Computed values

Task: estimate the r2SCAN+SOC result for a Bi substitutional on Al (site 2 of 2) in D022 TiAl3 (#139) (1 in every 27 substituted).
Answer: density of states within about 0.4 eV of the Fermi energy 0.372 states/eV per atom

Task: estimate the r2SCAN+D3(BJ)-ATM result for a neutral vanadium antisite on the Ta site in Ta2Nb2VN5 (P-6m2) (40-atom cell).
Answer: density of states within about 0.4 eV of the Fermi energy 0.120 states/eV per atom